HSE06-D3(BJ)//r2SCAN+rVV10 gives the reaction O-AlMeCl* + H → O-AlMe* + HCl (ligand's removal by a hydrogen atom; following O-H* + AlMe2Cl → O-AlMeCl* + CH4; the grafted Al is bonded to one O and one OH of the surface) on α-cristobalite SiO2(101) with a single-silanol surface concentration of 4.9 × 10¹⁴ cm⁻² (lateral cell size 1.63 nm²) a lowest unoccupied energy level of the product slab with respect to vacuum, without any gaseous by-product of -2.29 eV.

transition-state theory with Eckart tunneling on PBE0-D3(BJ)//ωB97X-D3(BJ) predicts that the gas-phase silylation Sc(Me-amd)Cp2 + SiH4 → Sc(SiH3)Cp2 + HMe-amd (HMe-amd: N,N'-dimethylacetamidine, Me-amd: N,N'-dimethylacetamidinate) (remark: not checked against measurements) has a log₁₀ of the rate coefficient in cm³ molecule⁻¹ s⁻¹ at 100 °C in the high-pressure limit of -30.2, a log₁₀ of the rate coefficient in cm³ molecule⁻¹ s⁻¹ at 200 °C in the high-pressure limit of -26.0, a log₁₀ of the rate coefficient in cm³ molecule⁻¹ s⁻¹ at 300 °C in the high-pressure limit of -23.8 and a log₁₀ of the rate coefficient in cm³ molecule⁻¹ s⁻¹ at 400 °C in the high-pressure limit of -22.3.

RPBE//r2SCAN+rVV10 gives the etch step *Ga + *OH + HCl(g) → *Ga-Cl + H2O(g) (HCl turning OH into H2O; once the site has reacted with 1 HCl) on pristine β-Ga2O3(010) (1.37 nm² slab model) (remark: not checked against measurements; a barrierless path may exist; a higher saddle may lie on the way; includes a rearrangement after desorption; the surface is metastable, as it has a lower form) an overall Ea (max. rise from any state to a later one, incl. desorption) of 0.71 eV.

PBEsol on HSE06 geometries predicts that the S–Li complex (S_N–Li_Al) in wurtzite AlN (No. 186) (charge +2, spin 3/2, about C3v symmetry, nucleus: Al with 4 N at 1.85 to 1.94 Å and 1 Li at 2.58 Å, 1.94 Å from the atom with the most spin, mean of 3 alike) (remark: the ground state is unsure) has a ²⁷Al quadrupolar coupling constant of 7.34 MHz and a net unpaired spin inside the atomic Voronoi polyhedron of 0.006 electrons.

HISS predicts that the H–Cl complex (H_i–Cl_C) in 4H-SiC (No. 186) (quasi-cubic C site, spin moment 0 μB in charge state +2 and 1 μB in charge state +1) (remark: such barriers missed their lab check, and real ones can be far lower) has a ΔEb for h⁺ capture (Marcus), initial charge state +1 of 1.52 eV.

HSE06 predicts that nitrogen vacancy near the SiO2/GaN(1-100) interface (6.2 Å into the GaN from interface 1, site bonded to 4 Ga) (remark: one site in one model; a metastable level; this method missed its lab check) has an ε(+2/+1) − E_VBM, a-SiO2 of 1.30 eV and a depth of the (+2/+1) defect level below the conduction band edge of amorphous SiO2 of 6.17 eV.

HSE06-D3(BJ)//r2SCAN+rVV10 predicts that the reaction CH3* + H* → CH4(g) (recombinative desorption) at two top atoms that face each other across a trough (In-CH3 and As-H) on InAs (110) surface, otherwise clean (lateral cell area of 1.57 nm²) (remark: not checked against measurements) has a reaction energy with products at infinite separation of -0.77 eV, a surface reaction energy excluding product desorption of -1.01 eV and a desorption energy of the gaseous product of 0.24 eV.

r2SCAN on r2SCAN+rVV10 geometries predicts that a surface Cu atom (bonded to 7 Cu, and to N of the adsorbate; 0.1 Å above the adsorbate-free surface's top heavy atom; one of 4 alike) beside the adsorbed product of the step N2H4 → NH2* + NH2* (N2H4 dissociates at its N-N bond) on bare Cu(110) (coverage 0.93 per nm²) (remark: the product may have lower forms) has a Bader charge on Cu in the ground state of 0.23 e and a Q_Bader of Cu (final state, incl. core-hole charge) of 0.71 e.